Computed values

When the reaction O-SiH3* + HCOOH → O-SiH2(O2CH)* + H2 (co-reactant's ligand exchange; following O-H* + SiH3(NiPr2) → O-SiH3* + HNiPr2; the grafted Si is bonded to one O of the surface) on α-cristobalite SiO₂(101) with a single-silanol density of 4.9 nm⁻² (1.63 nm² cell) is calculated with transition-state theory on HSE06-D3(BJ)//r2SCAN+rVV10 with a CCSD(T) cluster correction (remark: r2SCAN+rVV10 missed its lab check on barriers), the log10 of the rate of crossing the barrier in s⁻¹ (from the gas at 1 Torr, per free site, 100 °C) is -10.3, the log10 of the rate of crossing the barrier in s⁻¹ (from the gas at 1 Torr, per free site, 200 °C) is -8.2, the log10 of the rate of crossing the barrier in s⁻¹ (from the gas at 1 Torr, per free site, 300 °C) is -6.7, the log10 of the rate of crossing the barrier in s⁻¹ (from the gas at 1 Torr, per free site, 400 °C) is -5.7, the log10 of the rate constant of crossing the barrier in s⁻¹ (from the adsorbed state, 100 °C) is -8.5 and the log10 of the rate constant of crossing the barrier in s⁻¹ (from the adsorbed state, 200 °C) is -4.3.